First-principles data

PBE+U run on AuFeF₄ in I4/mcm, #140 finished: volume per atom = 12.5 Å3/atom
LDA run on Pb₂TiSnO₆ in P4/mmm, #123, P4/mmm order with 33% unlike pairs (remark: doubtful: it includes the strain energy of another functional's geometry) finished: energy difference ΔE with respect to the Fm3̄m ordered configuration = 13.24 meV per atom
PBEsol run on GeBiSbSe₄ in I4̄m2, #119, at 6 GPa finished: volume per atom = 24.1 Å3/atom
PBE run on ScAgOS in I4̄m2, #119 finished: calculated lowest direct bandgap = 1.150 eV
PBEsol run on SrTiO₃ in P4mm, #99, at 1.5 GPa finished: ΔV/V_0 = -0.892 %
LDA run on W2MoCrN4 in P-3m1, +0.75% uniaxial strain along [11-20] (remark: doubtful) finished: near-Fermi-level density of states (DOS, window half-width ≈ 0.2 eV) = 0.447 states/eV per atom, strain energy E_s = 0.952 meV per atom, uniaxial normal stress (compression negative) = 4.394 GPa
PBEsol run on AgCu₃O₂ in R3̄m, #166 finished: volume per atom = 13.8 Å3/atom
GFN1-xTB (tight binding) run on ScB₅P₆ in Amm2, #38 finished: volume per atom = 15.4 Å3/atom
PBEsol run on TiGePTe₂, nanosheet finished: calculated VBM–CBM gap = 0.00 eV
LAK run on SiSn in Pm3̄m, #221 finished: near-Fermi-level density of states (DOS, window half-width ≈ 0.2 eV) = 0.491 states/eV per atom, average Fermi velocity = 15.36 10⁵ m/s, energy difference ΔE with respect to the I4̄m2 phase = 231.2 meV per atom
SevenNet-0+D3(BJ) (machine-learned potential) run on CdZnO₂ in P3m1, #156, +3% biaxial strain in the (0001) plane finished: strain energy E_s = 10.38 meV per atom, direction-averaged in-plane stress σ_ip (positive for tension) = 3.755 GPa
PBE+U run on Y₃NiO₆ in Cmc2₁, #36 finished: cell length a = 8.882 Å, b lattice parameter = 11.14 Å, c = 5.426 Å
r2SCAN run on Ba2Ta2O7 in Imma, +1.5% biaxial strain in the (010) plane finished: strain energy E_s = 4.903 meV per atom, direction-averaged in-plane stress σ_ip (positive for tension) = 3.654 GPa
PBE run on SnGe4SeTe4 in R3m finished: calculated VBM–CBM gap = 0.47 eV
PBEsol run on In3GaAs4 in R3m, +1.6% biaxial strain in the (0001) plane finished: strain energy E_s = 4.919 meV per atom, direction-averaged in-plane stress σ_ip (positive for tension) = 1.793 GPa
PBE run on HfS₂ in I4₁/amd, #141 finished: minimum optical phonon frequency ω_min at the Γ point (imaginary modes negative) = 39.82 1/cm
PBEsol run on In₃Al₃PAs₅ in Cm, #8, -4.5% uniaxial strain along [001], other dimensions held finished: hole effective mass (harmonic mean over directions) = 0.162 m₀, strain energy E_s = 19.74 meV per atom, uniaxial normal stress (compression negative) = -5.781 GPa
r2SCAN run on BeGeCTe in I2₁2₁2₁, #24, -2.4% uniaxial strain along [100] finished: cell length a = 4.837 Å, b lattice parameter = 5.068 Å, c = 10.92 Å, density = 5.490 g cm⁻³, average nearest-neighbor distance = 2.085 Å, d_min(Te–first shell) = 2.544 Å
PBE run on ZrTa2WC4 in Cmmm, +1% biaxial strain in the (010) plane finished: cell length a = 6.424 Å, b lattice parameter = 8.962 Å, c = 3.213 Å, density = 12.30 g cm⁻³, average nearest-neighbor distance = 2.226 Å, d_min(C–first shell) = 2.197 Å
PET-OMAD-S (machine-learned potential) run on Ti₄B₃C in Pm, #6, +2.4% biaxial strain in the (001) plane finished: strain energy E_s = 16.69 meV per atom, direction-averaged in-plane stress σ_ip (positive for tension) = 10.68 GPa
PW91 run on In₂CS in P3m1, #156 (remark: doubtful: it includes the strain energy of another functional's geometry) finished: ΔH_f = 0.25 eV atom⁻¹
vdW-DF-C09 run on WMoS₂Se₂ in P3m1, #156, +1.5% biaxial strain in the (0001) plane, other dimensions held finished: hole effective mass (harmonic mean over directions) = 0.722 m₀
PBE run on ZrTiO4 in I-4m2, -1% biaxial strain in the (001) plane finished: volume per atom = 13.1 Å3/atom
PBEsol+D3 run on MgZnI₄ in P2/m, #10 finished: volume per atom = 31.5 Å3/atom